Compound	Symmetry	Theory	Result
triclinic lithium aluminum molybdate (LiAlMo₂O₈)	P1̄, No. 2	r²SCAN shifted to the HSE06 gap	refractive index at 589 nm (at 22° from b) 2.02; refractive index at 589 nm (at 36° from a) 2.02; refractive index at 589 nm (at 25° from c) 2.10
C18H12Cl4	P21/c	r²SCAN+rVV10 shifted to the HSE06 gap	refractive index at 589 nm (at 14° from a) 1.68; refractive index at 589 nm (along b) 2.66; refractive index at 589 nm (at 14° from c) 4.10
Mg6PdAg2	P-3m1	r2SCAN meta-GGA	permittivity at 633 nm (ε1) -23; permittivity at 633 nm (ε2) 24
orthorhombic B₂CrV	Amm2, No. 38	r2SCAN meta-GGA	unscreened plasma energy of free electrons 4.99 eV; least unscreened plasma energy over polarisations 4.25 eV; plasmonic quality −ε1/ε2 at 633 nm 0.01; sunlight absorbed by an opaque piece 42 %; daylight through a 10 nm film 25 %; width of hyperbolic range 0.00 eV